DFT results

| Formula | System | Functional | Remark | Result |
|---|---|---|---|---|
| gallium nitride (GaN) | substitutional Cu on the Ga site (Cu_Ga), charge +1, spin 3/2, about C3v symmetry, nucleus: Ga with 4 N at 1.94 to 1.96 Å, 5.2 Å from the atom with the most spin | DFT-HSE06 | the isotropic part lacks core polarization | gallium-69 hyperfine parameter along the principal axis of weakest coupling -2.81 MHz; intermediate-magnitude principal value of the ⁶⁹Ga hyperfine tensor -2.81 MHz; principal value of A(⁶⁹Ga) with the greatest magnitude -3.03 MHz |
| otherwise H-terminated 4H-SiC(000-1) with bilayer steps | reaction H2O(g) → OH* + H* (dissociative adsorption; OH goes to the Si atom and H to the C atom) at an atom of a step's edge and a top atom bonded to it (bare Si and bare C), 2.62 nm² simulation cell | r2SCAN+rVV10 | - | d(O–Si) at the TS (bond formed) 1.87 Å; d(H–C) at the TS (bond formed) 1.74 Å; transition-state interatomic distance of the O–H bond broken in the reaction 1.10 Å; lower limit of the transition-state imaginary frequency 691 cm^-1 |
| substitutional Sb at a lattice site 2.3 Å below the stepped Mo(321) surface | - | rev-vdW-DF2 | this method missed its lab check on pure metals | E_form(Sb_Mo) with respect to SbH₃(g) − 3/2 H₂(g) and solid Mo -0.38 eV; ΔE_seg (this site minus the equivalent site at 4.0 Å depth) 0.20 eV |
| one Cd atom on a free-standing graphene membrane with an O-substituted one-ring nanopore (6 C atoms missing, 6 rim atoms replaced by O) | relaxed adsorption geometry | r2SCAN+rVV10 | this method missed its lab check | d⊥ from the sheet mid-plane 2.14 Å |
| MeSH adsorbed on bare TiN(100) | molecular adsorbate, areal density 0.86 nm⁻² | rev-vdW-DF2 | - | shortest adsorbate–surface S–Ti distance 2.66 Å |
| (1 0 1)//(-5 -1 -2) asymmetric boundary (70°) in Os₂Al₃-structured Ru₂Al₃ | - | DFT-r2SCAN | not checked against measurements | specific grain boundary energy 1.57 J/m^2 |
| oxygen ad-atom on a free-standing WSi₂N₄ sheet one layer thick | - | r2SCAN+rVV10+SOC | such values missed their lab check | (+1/0) thermodynamic transition level above the valence band edge -0.58 eV; (+1/0) thermodynamic transition level below the conduction band edge 2.80 eV; Fermi-level position of the +1/0 charge-state transition, with the vacuum level as zero -5.79 eV; (0/−1) thermodynamic transition level above the valence band edge 0.50 eV; (0/−1) thermodynamic transition level below the conduction band edge 1.73 eV; Fermi-level position of the 0/-1 charge-state transition, with the vacuum level as zero -4.71 eV |
| L12 Al3Li(111) with one adsorbed O atom per cell | 111 Å² surface cell | r2SCAN + Boltzmann transport | this method missed its lab check on pure metals | 1 − p, with p the Fuchs specularity parameter (0 for specular reflection) 0.685; (ρ − ρ_bulk)·d per surface of a thick film 9.92 μΩ cm nm; effective diffuse-scattering area per defect -0.1 Å²; added resistivity × thickness versus the clean surface, scaled to one defect per nm² -0.01 μΩ cm nm |
| (110) 180° DW in polar Pca21-phase Hf₀.₅Zr₀.₅O₂ | with the tetragonal pattern reversed and the polar layers in register, cations ordered in planes that alternate along a | r2SCAN+rVV10 | not checked against measurements | calculated VBM–CBM gap (of a single domain, on the supercell's k-mesh) 4.62 eV; calculated VBM–CBM gap (with the walls, on the supercell's k-mesh) 4.59 eV; ΔE_VBM relative to a single domain -0.02 eV; ΔEc relative to a single domain -0.05 eV |
| monocation [ZrF(OH)₂(H₂O)₄]⁺ in water solution | pentagonal-bipyramidal geometry, singlet state | B3LYP-D4/C-PCM with 12 explicit outer waters | - | mean distance from zirconium to the coordinated fluorine atoms 1.997 Å; average Zr–O distance to the hydroxo ligands 2.049 Å; mean zirconium–oxygen distance for inner-sphere water ligands 2.324 Å; nHB donated to outer-shell waters 10; total number of HBs accepted from the outer solvating waters 4 |
| gas-phase reaction TaEt3 → TaEt2 + Et | - | r2SCAN-D4//PBE0-D3(BJ) | a ground state's spin is unsure | bond strength as the dissociation enthalpy at T = 298 K 258.4 kJ/mol |
| the gas-phase ion-pair formation e⁻ + MoMe2 → MoMe⁺ + CH3⁻ + e⁻ | - | CCSD(T)//ωB97X-D3(BJ) | not checked against measurements | 0 K thermochemical threshold energy 9.61 eV |
| freestanding (011)-oriented monoclinic ZrO₂ (P21/c) thin film with a thickness of 8 cation layers | HCl uptake: 3 per 38 Å² per face | r2SCAN+rVV10 | not checked against measurements | avg. cation Bader charge, cation layer no. 1 from surface, avg. of both faces 2.63 e; avg. cation Bader charge, cation layer no. 2 from surface, avg. of both faces 2.65 e; avg. cation Bader charge, cation layer no. 3 from surface, avg. of both faces 2.67 e; avg. cation Bader charge, cation layer no. 4 from surface, avg. of both faces 2.67 e |
| Ru(0001) surface covered by disordered RuO₂ with 3.8 OH/nm² (Ru native-oxide model) | WF6 adsorbed, cell footprint 1.57 nm², gas pressure set to 10 Pa | transition-state theory on r2SCAN+rVV10 | not checked against measurements; includes a rearrangement of the surface; one patch of a glass that a learned potential made | log10 θ_mol,eq (fractional, non-reactive) at 250 °C -1.5 |
| O₂ molecule at an interstitial site in amorphous InGaZnO with an In:Ga:Zn ratio of 4:2:3 | - | HSE06 (relaxed in HSE06) | a learned potential made the glass; not checked against measurements, and a related check on crystals missed | standard deviation among sites neighboring voids of the -1/-2 charge-state transition level 0.31 eV; standard deviation among sites neighboring voids of the 0/-2 charge-state transition level 0.28 eV; standard deviation among sites neighboring voids of the 0/-1 charge-state transition level 0.22 eV |
| amorphous HfO₂ with 6.7 F/nm² | etch step *HfF4 + *O + HF(g) + H2O(g) → *HfF4-F + *O-H + H2O(g) (HF splitting its H-F bond over HfF4 and O, with H2O as the proton's relay), bonded neighbors of one Hf in the initial state: O (1.96, 2.03, 2.03 Å), F (2.16, 2.18, 2.25, 2.43 Å), lateral cell area 1.19 nm² | rev-vdW-DF2//r2SCAN+rVV10 | not checked against measurements; a barrierless path may exist; a higher saddle may lie on the way; one patch of a glass that a learned potential made; one site of one small amorphous model; the saddle covers only a later part of the step; the surface is metastable, as it has a lower form | intrinsic activation energy (relative to the adsorbed reactant) 0.21 eV; transition state energy with respect to the separated reactants -1.52 eV |
| monocation [Fe(C₂H₄NO₂)(H₂O)₄]⁺ in water solution | octahedral, quintet, ligand bound by 1 amine N and 1 carboxyl O; ligand, in any protonation state: glycinate | ωB97M-V/SMD//B3LYP-D4 with no outer waters | - | intrinsic atomic orbital (IAO) charge of the Fe atom 1.41 e; intrinsic atomic orbital charge on the glycinate ligand -0.75 e; mean net charge per inner-sphere water molecule in the intrinsic atomic orbital basis 0.08 e; IAO charge on the most positive H 0.433 e; atomic spin population of iron 3.78 |
| AlN(0001) with 3/4 ML of F (1 ML = one per top-layer Al atom) | surface Al atom (bonded to 3 N, and to Cl of the adsorbate; 1.7 Å below the adsorbate-free surface's top heavy atom; one of 2 alike) beside intact adsorbed HfCl4, coverage 1.00 × 10¹⁴ cm⁻² | HSE06 ΔSCF on r2SCAN+rVV10 geometries | its lab check passed, but had no case like this; the slab has an unscreened polarization field; the slab's own field lowers the top's lines by roughly 0.55 eV against the substrate's; its calibration, in a metal, may not carry over; a bond of the surface opens | BE(Al 2p3/2) relative to E_vac of the surface prior to adsorption (single-line experimental calibration) 80.39 eV |
| H-terminated Si(110) (one H per top Si atom) with 7.2 H per nm² replaced by F | in-plane supercell area: 1.25 nm2 | r2SCAN+rVV10 | from a provisional projection | initial-state average ICOHP of the back bonds to Si left unbroken, for surface Si that gains 1 added F neighbors -5.56 eV; back-bond strength as mean ICOHP after modification, intact Si–Si bonds of surface Si bonded to 1 added F -5.73 eV |
| elementary step Co(CO)* + * → Co* + CO* on Co(0001) | - | optB88-vdW//rev-vdW-DF2 | the same calculation in rev-vdW-DF2 missed its lab check | energy barrier for the surface reaction from the adsorbed initial state 0.05 eV |
| (La, Sc) co-doped Ruddlesden-Popper Sr₂TiO₄ (1 La on Sr sites and 1 Sc on Ti sites per 4 formula units) | lowest arrangement found, stress-free, space group P1, the ideal Ruddlesden-Popper cell's axes a ≤ b | PBEsol on r2SCAN+rVV10 geometries | not checked against measurements | mean Z*aa(Sr) 2.37 e; average Born effective charge of Sr along the b axis 2.37 e; mean Born effective charge Z*cc of Sr 2.70 e; mean Z*aa(La) 3.86 e; average Born effective charge of La along the b axis 3.99 e; mean Born effective charge Z*cc of La 4.49 e |
| interstitial H in amorphous In-Ga-Zn oxide (In:Ga:Zn = 1:4:1) | 174-atom sample no. 5 | DD-PBE0 + transition-state theory with r2SCAN prefactors | a learned potential made the glass; the activation energy is too high, to judge by measurements | log₁₀(D / cm² s⁻¹) in charge state +1 at 100 °C -21.9; log₁₀(D / cm² s⁻¹) in charge state +1 at 200 °C -17.5; log₁₀(D / cm² s⁻¹) in charge state +1 at 300 °C -14.5; log₁₀(D / cm² s⁻¹) in charge state +1 at 400 °C -12.5 |
| Gd-doped tetragonal (P42/nmc) ZrO₂ with Gd on 12.5% of cation sites and compensating vacancies on 3.12% of O sites | unstressed, disorder represented by a single Zr₂₈Gd₄O₆₂ quasirandom cell | DFT-PBEsol | the same calculation in r2SCAN+rVV10 missed its lab check; a more distorted form of the stress-free polar phase is lower | relative energy (polar Pca2_1 phase = 0) -50.0 meV per formula unit |
| CuAu-ordered Ga₀.₅Al₀.₅As | substitutional Te on the As site (Te_As), ordered alloy, elemental reference states for all atomic chemical potentials | rev-vdW-DF2 with HSE06 band edges | not checked against measurements | midgap formation energy 0.58 eV; defect charge state q (EF at midgap) 1 e |